rev-vdW-DF2 gives the reaction Rh(EtCp)(cod)* → Rh(EtCp)* + cod* on Rh(111) precovered with 10.2 H per nm² (1.57 nm² cell, cod: 1,5-cyclooctadiene) (remark: this method missed its lab check on clean surfaces' barriers; DFT didn't follow the whole path; the clean surface's value is doubtful) an energy of the transition state less that on the clean surface, both relative to the gas of 0.11 eV.

optB88-vdW//rev-vdW-DF2 gives the surface reaction CH₃CH(CH₃)OH_ads → CH₃CH(CH₂)OH_ads + H_ads on Mo(110) with 4.5 × 10¹⁴ cm⁻² of preadsorbed N(CH₃)₂ (1.12 nm² cell) (remark: the same calculation in rev-vdW-DF2 missed its lab check on clean surfaces' barriers; the layer rearranges into a higher form than its reference, and a lower one may exist; it binds differently on the clean surface) an energy of the transition state less that on the clean surface, both relative to the gas of 0.93 eV.

rev-vdW-DF2 predicts that the reaction Ru(Me-amd)2(CO)2* → Ru(Me-amd)(CO)2* + Me-amd* on Ru(10-15) precovered with 5.9 Al per nm² (1.69 nm² cell, Me-amd: N,N'-dimethylacetamidinate) (remark: this method missed its lab check on clean surfaces' barriers; DFT didn't follow the whole path; it binds differently on the clean surface) has an energy of the transition state less that on the clean surface, both relative to the gas of 1.43 eV.

r2SCAN+rVV10//rev-vdW-DF2 predicts that the reaction Ir(MeCp)(cod)* → Ir(cyclo[C(CH2)CHCHCHCH])(cod)* + H* on Ir(111) precovered with 3.7 NH per nm² (1.61 nm² cell, cod: 1,5-cyclooctadiene) (remark: the same calculation in rev-vdW-DF2 missed its lab check on clean surfaces' barriers; the layer has a lower arrangement that the search missed; the search may have missed a lower arrangement of the layer; it binds differently on the clean surface) has an energy of the transition state less that on the clean surface, both relative to the gas of 0.86 eV.

rev-vdW-DF2 gives the reaction Ni(tmeda)Cl2* + Si* → Ni(tmeda)Cl* + SiCl* on Ni/Si-terminated NiSi(111) precovered with 2.6 Si per nm² (1.54 nm² cell, tmeda: tetramethylethylenediamine) (remark: this method missed its lab check on clean surfaces' barriers; the clean surface's cell may differ in width; the clean surface's value is doubtful; further bonds break past the saddle; it binds differently on the clean surface) an energy of the transition state less that on the clean surface, both relative to the gas of 0.16 eV.